Computed values

Calculations on Ga2Al2BAs5 in P1 (P1 order with 63% unlike pairs) with MACE-MPA-0+D3(BJ) (machine-learned potential) yield a longitudinal sound speed in the polycrystalline material of 5.239 km s⁻¹, an aggregate shear-wave velocity VS of 2.751 km s⁻¹ and a Debye temperature (elastic) of 332.6 K.
Calculations on C10H10O4Se2 in P-1, no. 2 (keeping the C10H10O4S2 lattice) with DFT (PBEsol) yield a calculated electronic band gap of 2.52 eV.
Calculations on C10H5Cl2NO2 in P-1, no. 2 (at 1 GPa) with r2SCAN+D3(BJ) (remark: doubtful) yield a CBM effective mass of 4.88 m_0.
Calculations on Mn2SiV in P4/mmm, no. 123 with vdW-DF2 yield a volume per atom of 12.0 A^3/atom.